DFT results

clean TiN (100) facet, Mo(CO)6 adsorbed on a full inhibitor layer of butanoic acid (bound by nPrCOOH → C4H7O2* + ½ H2; 5.6 per nm²), less one molecule per cell,, simulation cell cross-section 1.78 nm²
functional: rev-vdW-DF2//r2SCAN+rVV10
remark: not checked against measurements
adsorption energy for molecular (undissociated) adsorption, negative if favourable: -0.32 eV